Compound & Case & Theory & Remark & Result \\
\hline
chlorine-covered silicon (110) surface & reaction SiCl2(g) + Cl* → SiCl3* (insertion in a surface bond) at a surface Si atom, 1.25 nm² cell & ωB97M-V//r²SCAN+rVV10 & not checked against measurements; includes the strain of a crowded layer & adsorption energy before reaction (negative if bound) -0.38 eV; reaction energy (from the separated reactants to the product) -0.77 eV \\
SiO$_{2}$(101) surface (α-cristobalite) bearing 4.9 OH/nm² as single silanols & reaction O-H* + SiHCl3 → O-SiHCl2* + HCl (first ligand exchange), 1.63 nm² cell & rev-vdW-DF2//r²SCAN+rVV10 & not checked against measurements & adsorption energy before reaction (negative if bound) -0.38 eV; reaction energy (from the separated reactants to the separated products) -0.34 eV; reaction energy (from the separated reactants to the adsorbed products, before desorption) -0.71 eV; desorption energy of the gaseous product 0.37 eV \\
chlorine-terminated Si(001)-2×1 surface & reaction P(SiH3)3(g) + Cl* → P(SiH3)2* + SiH3Cl(g) (exchange with a surface group; the two bonds swap partners) at a surface Ge atom next to Ge, 2.36 nm² cell & r²SCAN+rVV10 & not checked against measurements & adsorption energy before reaction (negative if bound) -0.31 eV; reaction energy (from the separated reactants to the separated products) -0.31 eV; reaction energy (from the separated reactants to the adsorbed products, before desorption) 0.03 eV \\
H-covered Ge(100)-(2×1) at 1 ML (one H per dimer atom) & reaction Ge-H* + Sn(NMe2)4 → Ge-Sn(NMe2)3* + HNMe2 (ligand exchange on a hydrogen-ended surface), 1.28 nm² cell & RPBE//r²SCAN+rVV10 & not checked against measurements & adsorption energy before reaction (negative if bound) 0.68 eV; reaction energy (from the separated reactants to the separated products) -0.54 eV; reaction energy (from the separated reactants to the adsorbed products, before desorption) 0.25 eV; desorption energy of the gaseous product -0.79 eV \\
hydroxylated monoclinic HfO$_{2}$ ($\bar{1}$11) surface with 2.3 terminal OH/nm² and 2.3 bridging OH/nm² & etch step HCl(g) → Cl (on 1 Hf) + H (on 1 O) (HCl splitting its H-Cl bond, starting over Hf and O), 1.31 nm² cell & ωB97M-V//r²SCAN+rVV10 & not checked against measurements & adsorption energy before reaction (negative if bound) -0.59 eV; reaction energy (from the separated reactants to the product) -1.65 eV \\